First-principles data

## Hf6Al3Ge4Si3Te2 [I-4m2]
r2SCAN+rVV10 results
net moment: 0.0 μB/atom

## Cs2Sr2Nb3O10 [I4/mmm]
r2SCAN+rVV10 results
net moment: 0.0 μB/atom

## LiHgZn2BS5 [P1]
r2SCAN+rVV10 results
net moment: 0.0 μB/atom

## KBiWMoO8 [C2]
r2SCAN+rVV10 results
net moment: 0.0 μB/atom